Computed values

| Compound | Space group | System | Method | Result |
|---|---|---|---|---|
| Ta8NbV5 | #6 | -3% uniaxial deformation along [100], cell otherwise fixed | DFT (r2SCAN) | density of states within about 0.4 eV of the Fermi energy 1.363 states/eV per atom; strain energy per atom 12.06 meV per atom; longitudinal stress in uniaxial tension (+) or compression (−) -8.044 GPa |
| LaOsAl4 | Pmma | -1.2% biaxial strain in the (010) plane | vdW-DF-cx | density of states within about 0.4 eV of the Fermi energy 0.409 states/eV per atom |
| Zr2MnS4 | Fd-3m | no spin | DFT-PBEsol | density of states within about 0.4 eV of the Fermi energy 1.119 states/eV per atom; energy relative to the FM-initialized state 1285 meV per Mn atom |
| CuNiO2 | #47 | - | vdW-DF-C09 | density of states within about 0.4 eV of the Fermi energy 0.561 states/eV per atom |